DFT results

* Al4N2AsSb (#25), biaxially strained by -2% in the (100) plane: r2SCAN meta-GGA (remark: doubtful: the k-mesh, or the interpolation on it, may be too coarse) E(ε) − E(0) 6.998 meV per atom, ⟨σ_∥⟩ (tension positive) -2.168 GPa
* Al5Ni2RuTi2 (#123): r²SCAN+rVV10 formation energy per atom -0.59 eV atom⁻¹
* K2O8IBr (I-4m2): DFT (PBEsol) (remark: without LO-TO splitting) top zone-centre optical mode 864 cm^-1
* C5H10CdN4O4S2 (#19), at 4 gigapascals: DSH computed E_gap 6.65 eV
* Ga2Cu2Sr (#129): MACE-MPA-0 (machine-learned potential) (remark: without LO-TO splitting) top zone-centre optical mode 175 cm^-1
* CmS2 (#11), uniaxial [001] strain of +0.8%: HSE06 hybrid DFT computed E_gap 0.00 eV
* Li5HF4 (#166): DFT (PBEsol) average volume per atom 8.0 Å³/atom
* CuAs2O6 (P-1), -2.4% uniaxial strain along [010], other dimensions held: HSE06+D3 net magnetization 0.11 μB per atom
* Ti6GaSi (P-6m2): WC N(E) within ~0.2 eV of E_F 0.760 states/eV per atom
* gamma-cesium lead triiodide, biaxially strained by -0.75% in the (001) plane: HSE06 hybrid DFT computed minimum vertical band gap 3.321 eV
* Zn2CaO3 (#156), at 3 gigapascals: DFT-LDA electron effective mass 0.24 mₑ
* cobalt trichloride (#162): r²SCAN+rVV10 50th-percentile optical transition energy 4.075 eV, relative energy E_rel (reference: C2/m structure) 5.27 meV per atom
* AuKRbAs (#11): CAM-B3LYP computed minimum vertical band gap 3.938 eV
* AgGaSe2O8 (C2/m): MACE-MPA-0 (machine-learned potential) average volume per atom 15.1 Å³/atom
* In2Au3Ag3 (#5), biaxially strained by +2% in the (001) plane: r2SCAN meta-GGA (remark: doubtful) N(E) within ~0.4 eV of E_F 0.307 states/eV per atom, E(ε) − E(0) 3.238 meV per atom
* Al3Pt2 (#164), shear strain of +0.75% between the [0001] and [1-100] directions: LAK N(E) within ~0.2 eV of E_F 0.162 states/eV per atom